InGaZnO4 (amorphous, quench rate = 3 K/ps), H atom (of a hydroxyl; nearest O at 0.976 and 1.93 Å; its O has In at 2.22 Å (which has 6 O), In at 2.25 Å (6 O), Zn at 2.32 Å (5 O)) at interstitial H (charge +1; as a hydroxyl; nearest metals Zn at 2.3 Å, In at 2.7 Å, In at 2.7 Å, In at 2.8 Å and Zn at 3.0 Å)
functional: LAK on r²SCAN geometries
remark: such values missed their lab check, which had only other elements; a learned potential made the glass
nuclear quadrupole coupling constant C_Q of ²H: 0.266 MHz
EFG asymmetry parameter η: 0.01